We ran MACE-MPA-0 (machine-learned potential) on Y2Sc2O in P4/mmm (at 2 GPa) and found that its volume per atom is 21.4 A^3/atom. We ran DFT-r2SCAN on In3TiSn2O6 in C2/m (C2/m order with 56% unlike pairs) and found that its density of electronic states g(E) within roughly 0.4 eV on either side of the Fermi level is 0.161 states/eV per atom and its configurational energy relative to the ordered C2/m structure containing 67% unlike pairs is -22.56 meV/atom. When orthorhombic acetic acid (C2H4O2) is calculated with r2SCAN+D3(BJ) (remark: doubtful), the hole effective mass (harmonic mean over directions) is 4.660 m₀. When Pb2ZrO2Se2 in I4/mmm is calculated with r2SCAN+SOC, the conduction-band effective mass is 0.34 m₀.